{"formula": "PdTeO4", "sg": "Cmmm", "case": "(110) surface", "xc": "r2SCAN", "E_vac − EF [eV]": 4.51}
{"formula": "Be2CoFe", "sg": "I4/mmm", "case": "(111) surface", "xc": "r2SCAN", "E_vac − EF [eV]": 4.53}